With r2SCAN+D3(BJ)-ATM, we obtain for a (110)-oriented surface of BaZrF6 [Cmme] (6.3 Å film) an electron affinity χ of 1.50 eV.
With HSE06, we obtain for a (100)-oriented surface of Cs2VF4 [I4/mmm] (4.2 Å film) (remark: not the ground state) a magnetic moment per atom of 0.43 μB per atom.
With HSE06, we obtain for a substitutional Li impurity at the Pd site in TaPd [P4/nmm] (1 in 16) a substitution energy E_sub of 1.64 eV.
Calculations on a substitutional As impurity at the Si site in Ti5GeSi2 [Fmmm] (1 in 8) with PBEsol yield a substitution energy E_sub of -0.40 eV.
With PBEsol, we obtain for Ti substituting for Al in AgAlTe2 [I-42d] (10% Ti) a calculated electronic gap between occupied and empty levels of 0.231 eV.
With WC, we obtain for a (110)-oriented surface of Pb3S2I2 [C2/m] (12.3 Å film) an electron affinity χ of 3.68 eV.
Calculations on a neutral missing Ru atom in RuIn2 [P4/mmm] (24-atom cell) with SCAN+rVV10 yield an electronic DOS in a window of about ±0.4 eV centered on the Fermi energy of 0.446 states/eV per atom.
With HSE06+D3(BJ), we obtain for a neutral missing Se atom (site 3 of 6) in BiSbSe3 [Pmn21] (40-atom cell) a calculated widest DOS gap near the Fermi level EF of 1.273 eV and a calculated electronic gap between occupied and empty levels of 1.273 eV.